{"formula": "AlTlGeS3", "sg": "No. 11", "case": "germanium vacancy", "xc": "HSE06", "transition level above valence band (0/-1) [eV]": 0.01, "transition level below conduction band (0/-1) [eV]": 1.10, "transition level above valence band (-1/-2) [eV]": 0.05, "transition level below conduction band (-1/-2) [eV]": 1.06}
{"formula": "kermesite (Sb2OS2)", "sg": "P-1", "case": "interstitial H", "xc": "HSE06", "transition level above valence band (+1/0) [eV]": 1.94, "transition level below conduction band (+1/0) [eV]": 0.01}
{"formula": "CaB5O8(OH)·H2O", "sg": "No. 14", "case": "beryllium-for-boron substitution, on the 4e position, fractional coordinates 0.09, 0.15, 0.55", "xc": "r2SCAN+rVV10 with HSE06 band edges", "remark": "further charges may be stable", "transition level above valence band (0/-1) [eV]": 1.31, "transition level below conduction band (0/-1) [eV]": 6.02}
{"formula": "alpha-quartz-type boron arsenate", "case": "oxygen vacancy, 6c site (0.13, 0.72, 0.29)", "xc": "r2SCAN with HSE06 band edges", "remark": "further charges may be stable", "transition level above valence band (+2/0) [eV]": 2.33, "transition level below conduction band (+2/0) [eV]": 4.24}
{"formula": "copper magnesium tin selenide (Cu2MgSnSe4)", "sg": "No. 82", "case": "zinc-for-copper substitution, Wyckoff position 2a (0, 0, 0)", "xc": "r2SCAN with HSE06 band edges", "transition level above valence band (+1/0) [eV]": 0.96, "transition level below conduction band (+1/0) [eV]": 0.01}
{"formula": "disilicon dinitride oxide (Si2ON2)", "sg": "No. 36", "case": "boron-for-nitrogen substitution", "xc": "HSE06", "remark": "further charges may be stable", "transition level above valence band (-1/-2) [eV]": 5.11, "transition level below conduction band (-1/-2) [eV]": 1.47}
{"formula": "β-carborundum", "case": "tungsten-for-carbon substitution", "xc": "HSE06", "transition level above valence band (+2/+1) [eV]": 1.36, "transition level below conduction band (+2/+1) [eV]": 0.87}
{"formula": "C5H5AgClN3O3", "sg": "No. 18", "case": "fluorine-for-oxygen substitution, 4c site (0.13, 0.4, 0.53)", "xc": "DD-RSH-CAM", "transition level above valence band (+1/0) [eV]": 1.29, "transition level below conduction band (+1/0) [eV]": 4.26, "transition level above valence band (0/-1) [eV]": 1.92, "transition level below conduction band (0/-1) [eV]": 3.63}